DFT results

Calculations on monoclinic Al2 Bi1 P1 Te4 (P2/m, No. 10) with LDA yield a volume of 25.8 Å³/atom.
With PET-MAD-S 1.6+D3(BJ) (machine-learned potential), we obtain for triclinic Al1 Cd1 Ga1 S1 Se1 Te2 (P1, No. 1) a volume of 28.0 Å³/atom.
With r2SCAN, we obtain for PbSiO4 (P-421m) a volume of 10.6 Å³/atom.
Calculations on tetragonal Mn3 Ti1 V2 (P4/mmm, No. 123) with PBEsol yield a volume of 11.8 Å³/atom.
Calculations on triclinic Br3 I5 Pt4 (P1, No. 1) with PBEsol yield a volume of 30.5 Å³/atom.
With SevenNet-l3i5 (machine-learned potential), we obtain for orthorhombic S1 Se2 Sn4 Te1 (Cmmm, No. 65) a volume of 28.1 Å³/atom.
Calculations on hexagonal N1 Ta2 (P6_3/mmc, No. 194) with r2SCAN-L yield a volume of 13.5 Å³/atom.
Calculations on Ce2Co2Si3Ge3 (C2) with PBEsol yield a volume of 16.5 Å³/atom.